First-principles data

Calculations on Ir on In's site in bixbyite In2O3 (space group Ia-3) (charge +1, spin 1/2, on the In site with 6 O at a mean 2.18 Å, about Ci symmetry, nucleus: In with 6 O at 2.11 to 2.22 Å, 3.83 Å from the atom with the most spin, mean of 4 alike) with HSE06 hybrid DFT (remark: the isotropic part lacks core polarization) yield an A(¹¹⁵In) principal value (smallest in magnitude) of 7.67 MHz, an A(¹¹⁵In) principal value (second largest in magnitude) of 7.85 MHz and a principal ¹¹⁵In hyperfine coupling constant of largest magnitude of 11.1 MHz.